Calculations on a Mo atom occupying an Al lattice site (Mo_Al) in α-aluminium oxide (charge +2, spin 1/2, about C1 symmetry, nucleus: Al with 6 O at 1.85 to 1.98 Å, 3.57 Å from the atom with the most spin) with DD-PBE0 on HSE06 geometries yield a quadrupole coupling eQVzz/h of ²⁷Al of -1.76 MHz and a net spin on the atom (in its Voronoi cell) of 0.003 electrons.

Calculations on a Pt atom occupying an Al lattice site (Pt_Al) in wurtzite aluminium nitride (space group #186) (charge -1, spin 1, about Cs symmetry, nucleus: Al with 4 N at 1.82 to 1.90 Å, 3.04 Å from the atom with the most spin, mean of 2 alike) with DFT-HSE06 yield a quadrupole coupling eQVzz/h of ²⁷Al of -5.14 MHz, a field-gradient asymmetry η of 0.20, a net spin on the atom (in its Voronoi cell) of 0.012 electrons, a net s spin on the atom (in its PAW sphere) of 0.001 electrons, a net p spin on the atom (in its PAW sphere) of 0.001 electrons and a net d spin on the atom (in its PAW sphere) of 0.003 electrons.